formula	space group	case	method	remark	result
Hg$_2$ZnSTe$_2$	I$\bar{4}$m2, #119	(100) face, 10.9 Å thick film	DFT-LDA	-	EA 4.8 eV
Mn$_2$AlSi	I4/mmm, #139	(100) face, 7.5 Å thick film	DFT (PBEsol)	-	surface formation energy 2.0 J m⁻²
BaZn2Sb2	I4/mmm	-	r2SCAN meta-GGA	-	density of states within about 0.4 eV of the Fermi energy 0.145 states/eV per atom
ordered Hf$_{0.75}$Zr$_{0.25}$Se$_{1.75}$Te$_{0.25}$	P3m1, #156	-	r2SCAN+D3(BJ)	-	lattice parameter along the a axis 3.774 Å; c-axis length 25.13 Å
VMo$_2$	Cmcm, #63	(001) face, 13.0 Å thick film	DFT (PBEsol)	-	surface formation energy 3.1 J m⁻²
Cd7S6Se	R3m	Te substituting for S (site 2 of 6), 1 in 18	WC	doubtful: it includes the strain energy of another functional's geometry	substitution energy 0.7 eV
VPd$_2$Zn	P4/mmm, #123	-	HSE06 hybrid DFT	-	density of states within about 0.4 eV of the Fermi energy 0.443 states/eV per atom
Sc4SiAsS2	P2/m	P substituting for As, 1 in 4	HISS	-	density of states within about 0.4 eV of the Fermi energy 0.205 states/eV per atom
TaW$_6$Mo	P4/mmm, #123	neutral W-on-Mo antisite (WMo), calculated in a cell of 32 atoms	DFT (PBEsol)	-	density of states within about 0.4 eV of the Fermi energy 0.420 states/eV per atom
TiAgZnIn	P4mm	(110) surface, 4.2 Å film	HSE06 hybrid DFT	-	density of states within about 0.2 eV of the Fermi energy 0.704 states/eV per atom
Sr$_2$LaRh$_4$Sb$_3$	C222, #21	Rh-site Co (CoRh) (site 1 of 3), sublattice concentration 1/12	MACE-MPA-0 (machine-learned potential)	-	substitution energy 1.1 eV
Sr4ZnIn	-	(110) film, about 8 Å thick, with Cd for the outermost In	r2SCAN meta-GGA	-	density of states within about 0.2 eV of the Fermi energy 0.915 states/eV per atom